PBEsol gives SiSn in I-4, #82 (-1.6% biaxial strain in the (001) plane) an energy relative to the unstrained structure of 4.634 meV per atom and a mean in-plane normal stress in the tension-positive convention of -1.771 GPa.
MACE-MPA-0 (machine-learned potential) predicts that LaSc2ZnN in P4/mmm (remark: without LO-TO splitting) has a maximum zone-center phonon frequency (no LO-TO splitting) of 330 cm-1.
PBEsol+DMFT predicts that calcium hafnium molybdenum oxide (Ca2HfMoO6) in Fm-3m, #225 has a largest long-lived d-shell local moment in the paramagnetic state of 1.455 Bohr magnetons, a maximum instantaneous local moment of a d shell of 2.021 Bohr magnetons and a quasiparticle mass enhancement factor m*/mb of 2.987.
r²SCAN+D3(BJ) predicts that La2S2Se in R-3m, #166 (remark: doubtful) has an electron band mass of 1.68 m_e.
SOGGA predicts that NbFeNi in Pma2 has a mean atomic volume of 12.4 A^3/atom.
DD-r²SCANH gives O in Cmme, #67 a calculated Eg (direct) of 2.758 eV.
r²SCAN gives In2Al3AsSb4 in R3m, #160 a calculated Eg (direct) of 0.276 eV.
HSE06+D3 gives hafnium selenide (HfSe3) in P21/m, #11 (+2% uniaxial strain along [100], other dimensions held) a mean NN distance of 2.518 Å, a minimum distance from Se to its nearest neighbors of 2.343 Å and a longest Se–neighbour distance in the first coordination sphere of 2.899 Å.
PET-OMAD-S (machine-learned potential) gives Sn3Si2GeN8 in Cm, #8 (at 10 GPa) a mean atomic volume of 10.5 A^3/atom.
MACE-MPA-0+D3(BJ) (machine-learned potential) predicts that YScGe2O7 in C2, #5 has an enthalpy of formation of -2.80 eV/atom.
PBEsol predicts that sodium gallium chloride (Na4GaCl5) in C2/m, #12 (+1% biaxial strain in the (001) plane) has a calculated energy band gap of 3.63 eV.
r²SCAN gives cesium magnesium iodide (Cs2MgI4) in P21/m, #11 an incompressibility of 7 GPa.
HSE06 gives Cd3Zn3Se5Te in P3m1 (+1.6% biaxial strain in the (0001) plane, other dimensions held) (remark: doubtful: two programs disagree under PBEsol) a harmonic average of the effective mass of holes over crystal directions of 0.341 m_e.
PET-MAD-S 1.6+D3(BJ) (machine-learned potential) gives C6H5FN2 in P-1, #2 an enthalpy of formation of -0.18 eV/atom.
r²SCAN+rVV10 predicts that GeSb4S7 in P-3m1 has a harmonic average of the effective mass of holes over crystal directions of 0.574 m_e.
HSE06 gives palladium indium tin antimonide (Pd6In2SnSb) in P-6m2, #187 an electronic DOS in a window of about ±0.2 eV centered on the Fermi energy of 0.363 states/eV per atom.
r²SCAN+SOC predicts that Ta2Si in I4/mcm has an electronic DOS in a window of about ±0.2 eV centered on the Fermi energy of 0.404 states/eV per atom.
vdW-DF3-opt1 gives Ti6ZnSn intermetallic in P4/mmm, #123 an electronic DOS in a window of about ±0.4 eV centered on the Fermi energy of 1.343 states/eV per atom.
EV93 gives C18H16N2O4 in P-1, #2 (at 3 GPa) a calculated energy band gap of 2.46 eV.
HSEsol predicts that Ba3Tb2O5Cl2 in I4/mmm, #139 (+2.4% biaxial strain in the (110) plane, other dimensions held) (remark: doubtful: the k-points may have missed a band edge, or a crossing of bands) has a calculated energy band gap of 3.57 eV.
GW (G₀W₀@PBEsol) gives Rb2Si2Se5 in C2/c, #15 (-2.4% biaxial strain in the (001) plane) a calculated energy band gap of 3.81 eV.
PBEsol predicts that EuZnGa2 intermetallic in Cmcm, #63 has an electronic DOS in a window of about ±0.2 eV centered on the Fermi energy of 0.996 states/eV per atom, a spin polarisation in the vicinity of the Fermi level of 65.93 % and a maximum site-projected spin moment of 6.522 Bohr magnetons.
LDA gives TiAu4Zn3 intermetallic in I41/amd, #141 (remark: doubtful: it includes the strain energy of another functional's geometry) a ΔE relative to the P4/mmm configuration of 17.16 meV per atom.
PBEsol gives Ta3Ti3WIr5 in Cmm2 (at 5 GPa) a mean atomic volume of 15.0 A^3/atom.
rMS-RPBEl gives WZn7 intermetallic in Fm-3m, #225 an electronic DOS in a window of about ±0.2 eV centered on the Fermi energy of 0.256 states/eV per atom.
optPBE-vdW predicts that titanium tungsten chromium nitride (TiW2CrN4) in P3m1, #156 (-3.6% biaxial strain in the (0001) plane) has a calculated energy band gap of 0.00 eV.
r²SCAN predicts that Hf3TiNi6 intermetallic in Amm2, #38 has a theoretical density of 11.00 g/cm^3, a mean NN distance of 2.575 Å, a cell parameter a of 4.528 Å, a b-axis length of 4.532 Å, a c lattice constant of 13.77 Å and an average Ni-site bond length (10 nearest neighbors) of 2.662 Å.
PBEsol predicts that Gd2Rh3Al intermetallic in R-3m, #166 has an enthalpy of formation of -0.89 eV/atom.
PBEsol gives cesium copper zirconium telluride (Cs2Cu2ZrTe4) in C222, #21 (-1.5% biaxial strain in the (001) plane) a mean atomic volume of 31.5 A^3/atom.
PBEsol predicts that magnesium lanthanum aluminum oxide (MgLaAlO4) in Aem2, #39 has a mean atomic volume of 13.0 A^3/atom.
r²SCAN predicts that In3BN3P in Cm, #8 has a calculated energy band gap of 0.00 eV.
PBEsol gives FeIrZn4 intermetallic in C2/m, #12 a mean atomic volume of 13.0 A^3/atom.